Calculated properties

## AgAu5In [Cm]
PET-OMAD-S (machine-learned potential) results
transverse elastic wave velocity in the polycrystal: 1.191 km/s
elastic Debye temperature θ_D: 155.2 K

## Al7P2As5 [R3m]
GGA-PBEsol results
transverse elastic wave velocity in the polycrystal: 3.509 km/s
elastic Debye temperature θ_D: 414.0 K